{"formula": "RbAlAsH", "sg": "P63mc", "xc": "DFT (r2SCAN)", "calculated smallest direct gap [eV]": 2.616}
{"formula": "Pt3Nb2S8", "sg": "P-3m1", "xc": "rVV10", "electron effective mass [electron masses]": 1.07}
{"formula": "arsenic(III) selenide", "case": "isolated sheet", "xc": "DFT (r2SCAN)", "remark": "without LO-TO splitting", "highest zone-center phonon [cm⁻¹]": 261}
{"formula": "Ca2LaNbO6", "sg": "C2/m", "xc": "SevenNet-0 (machine-learned potential)", "volume [Å³ per atom]": 14.7}